At the rev-vdW-DF2 on r2SCAN+rVV10 geometries level, one He atom in amorphous CaMgSi2O6 (at one cell's bottleneck, in a ring of 1 Ca, 2 Mg, 3 Si and 6 O atoms, centred 1.65 Å from the nearest atom of the undisturbed glass, closest contact He to Ca 2.12 Å) (remark: not checked against measurements; a learned potential made the glass; bonds of the glass change) shows an energy barrier for permeation from the gas phase to the highest saddle point on the most favourable path through the glass of 0.88 eV and a migration energy Em (deepest site to the peak of the lowest-barrier path across the glass) of 0.85 eV.

According to PBE0-D3(BJ) on r2SCAN+rVV10 geometries, one HF molecule in amorphous SiOₓ with x = 1.5 (modelled as Si44O66) (at one cell's bottleneck, in a ring of 7 Si and 5 O atoms, centred 2.05 Å from the nearest atom of the undisturbed glass, closest contact H to O 1.43 Å) (remark: not checked against measurements; the glass is a bond-switching model) has an energy barrier for permeation from the gas phase to the highest saddle point on the most favourable path through the glass of 0.32 eV and a migration energy Em (deepest site to the peak of the lowest-barrier path across the glass) of 0.76 eV.

According to PBE0-D3(BJ) on r2SCAN+rVV10 geometries, one He atom in amorphous GeSe (at one cell's bottleneck, in a ring of 11 Ge and 8 Se atoms, centred 2.29 Å from the nearest atom of the undisturbed glass, closest contact He to Ge 2.53 Å) (remark: not checked against measurements; a learned potential made the glass) has an energy barrier for permeation from the gas phase to the highest saddle point on the most favourable path through the glass of 0.72 eV and a migration energy Em (deepest site to the peak of the lowest-barrier path across the glass) of 0.67 eV.

According to r2SCAN on r2SCAN+rVV10 geometries, one NH3 molecule in Si4O5N2 in non-crystalline form (at one cell's bottleneck, in a ring of 8 Si, 3 N and 5 O atoms, centred 2.03 Å from the nearest atom of the undisturbed glass, closest contact H to O 1.94 Å) (remark: not checked against measurements; a learned potential made the glass; a lower path may be missing) has an energy barrier for permeation from the gas phase to the highest saddle point on the most favourable path through the glass of 1.77 eV and a migration energy Em (deepest site to the peak of the lowest-barrier path across the glass) of 2.36 eV.